DFT results

Crystal & Space group & Functional & net spin moment [Bohr magnetons per atom] \\
\hline
Cu2HgIn2S5 & Cm & HSE06 & 0.0 \\